First-principles data

When a neutral vacant Te site (Va_Te) (site 1 of 3) in WMoSeTe₃ (P3m1) (24-atom simulation cell, with respect to the elemental phases) is calculated with DFT (PBE) (remark: doubtful: it includes the strain energy of another functional's geometry), the defect formation energy is 2.17 eV.
We ran DFT (PBEsol) on the (112̄0) surface plane of CaZn₂Sb₂ (P3̄m1) (slab thickness = 6.7 Å) (remark: doubtful: it includes the strain energy of another functional's geometry) and found that its surface energy is 0.66 J/m2.
When a neutral vacancy (Va_Se) in Se (P3₁21) (27-atom supercell at -1% equibiaxial strain parallel to (0001), pure elements as reservoirs) is calculated with r2SCAN meta-GGA (remark: doubtful: it includes the strain energy of another functional's geometry), the defect formation energy is 1.08 eV.
We ran r2SCAN meta-GGA on MgSn₂ZnO₄ (Cmmm) and found that its density of states within about 0.4 eV of the Fermi level is 0.127 states/eV per atom.